Calculated properties

We ran r2SCAN meta-GGA on Pd9Mn2Br [P-4m2, No. 115] (remark: the magnetic order is undecided) and found that its largest atomic magnetic moment is 4.20 Bohr magnetons, its J_s is 0.00 T, its magnitude of the spin polarization at the Fermi level is 0.00 % and its energetic preference for ferromagnetism over the lowest-lying alternative ordering is -37 meV per magnetic atom.

We ran r2SCAN+rVV10 on Ni2Co2Se5 [P63/mmc] and found that its net spin moment is 0.00 μB/atom.